DFT results

* orthorhombic AlGeSc (100) (space group Cmcm), 7.9 Å slab: r2SCAN average DOS within approximately ±0.2 eV of the Fermi level 0.419 states/eV per atom
* tetragonal Nb5S4 (101) (space group I4/m), 12.5 Å slab: r²SCAN+SOC WF 3.67 eV
* orthorhombic Cr5Fe3 (010) (space group Cmmm), 3.9 Å slab: LDA average DOS within approximately ±0.2 eV of the Fermi level 1.129 states/eV per atom, spin polarisation in the vicinity of the Fermi level -26.76 %, largest single-site spin moment (m_max) 2.699 Bohr magnetons
* rhombohedral Br6Cu2Mo (space group R-3), nanosheet, 2 ML: PBEsol+DMFT calculated bandgap 0.00 eV
* Ca4Ag2InGa (space group R-3m): PBEsol (remark: without LO-TO splitting) ω_max(Γ) 193 1/cm
* orthorhombic GaLiSSe (space group I2_12_12_1): PBEsol νH 0.311, polycrystalline P-wave velocity 4.341 km s⁻¹, transverse sound velocity vt of the polycrystalline aggregate 2.273 km s⁻¹, Debye temperature from elastic wave velocities 271.8 K
* trigonal Mg2O3Zn (space group P-3m1), Al(Zn), 1/4 substitution: r2SCAN substitutional energy -0.38 eV
* gamma-CuTi-type AgTi, Au(Ti), 1/16 substitution: HSE06 substitutional energy 0.65 eV
* tetragonal BIn2LaRu2 (space group P4/mmm), Vac(La)×, supercell of 24 atoms: PBEsol average DOS within approximately ±0.4 eV of the Fermi level 0.492 states/eV per atom
* orthorhombic CoMn2Ni11Pt2 (space group Pmmm), Vac(Pt)× (next to 12 Ni), supercell of 32 atoms: r2SCAN average DOS within approximately ±0.4 eV of the Fermi level 0.863 states/eV per atom, spin polarisation in the vicinity of the Fermi level -60.15 %, net spin magnetization integrated over the cell 35.94 Bohr magnetons, largest single-site spin moment (m_max) 3.754 Bohr magnetons
* CrPS3Te (space group C2/m), sheet, 2 layers: mTASK EA 4.64 eV
* triclinic As2Ga4In3Sb5 (space group P1), Vac(Sb)× (site 3 of 5), supercell size: 28 atoms, reference: pure elements: r2SCAN E_f 3.11 eV